crystal & symmetry & case & functional & remark & result & lab value \\
\hline
Cu2O & Pn-3m, #224 & Mo incorporated on the Cu sublattice, 1 of 32 replaced & HSE06 & doubtful: the run may have ended in a false, metastable or unconverged electronic or spin state & theoretical widest gap in the density of states around E_F 0.895 eV; theoretical ε(lowest unoccupied) − ε(highest occupied) 0.895 eV; net magnetic moment of the simulation cell (spin only) 1 Bohr magnetons; max. atomic spin moment m_s 0.228 Bohr magnetons & undoped Cu2O (cuprite, Pn-3m): band gap 2.1 eV \\
HfN5VZr3(110) & I4mm, #107 & d_slab = 4.5 Å & HSE12s & not the ground state & magnetic moment 0.27 μB/atom & - \\
Ba2ZnN2 & I4/mmm & neutral Ba interstitial, 25-atom cell, from the pure elements & PBEsol & - & formation enthalpy 2.31 eV & - \\
AsIr2SbTe2 & P21, #4 & - & MACE-MPA-0 (machine-learned potential) & - & cell volume per atom 21.6 A^3/atom & - \\
AgBa2Pt3Sn4 & P-4m2, #115 & neutral Sn vacancy (site 3 of 3), supercell size: 30 atoms, reference: pure elements & r²SCAN & - & formation enthalpy 1.54 eV & - \\
Ta2Ti2Zn(010) & Fmmm, #69 & d_slab = 6.5 Å & HSE06 & - & theoretical E_gap 0.00 eV & - \\
TaRh2Al & I4/mmm & (100) surface, 8.1 Å film & PBEsol & - & electron work function 4.67 eV & - \\
ZrPt5Zn4 & P4/mmm & neutral Pt vacancy (site 2 of 3), 40-atom cell & r²SCAN & - & mean radial displacement of the defect's first coordination shell (positive outward) -0.036 Å; largest displacement magnitude among host-lattice atoms 0.080 Å & - \\
Ti7NbN8 & R-3m & - & PET-OMat-S (machine-learned potential) & - & compression modulus 277 GPa & - \\
Ni6Ge2Si & P-62m & (10-10) surface, 5.6 Å film & PBEsol & - & surface energy 1.96 J/m2 & - \\
ordered In0.75Ga0.25S & P2/m, #10 & As incorporated on the S sublattice (site 1 of 4), 1 of 16 replaced & HSE06 & doubtful: it includes the strain energy of another functional's geometry & energy of substitution 2.19 eV & - \\
BaMgS2 & - & (001) film, ~9 Å thick, indexed on the ordered crystal's axes, outermost Ba replaced by Ca & HISS & - & ionization potential (IP) 5.95 eV & - \\
Sc4Ag2ZnAl & R-3m & neutral Al vacancy, 32-atom cell & HSE06 & - & N(E) within ~0.4 eV of E_F 0.588 states/eV per atom & - \\
Pd20Zn3Cd & I4/mmm & - & MACE-MPA-0 (machine-learned potential) & - & aggregate shear-wave velocity V_S 2.100 km s⁻¹; Debye temperature Θ_D from the average sound velocity 282.5 K & - \\
BaBi2Zn2(100) & I4/mmm, #139 & d_slab = 10.0 Å & BLYP & - & surface energy 0.26 J/m2 & - \\
Nb2Co3Ir3 & Fmmm & - & r²SCAN & - & cell volume per atom 13.4 A^3/atom & - \\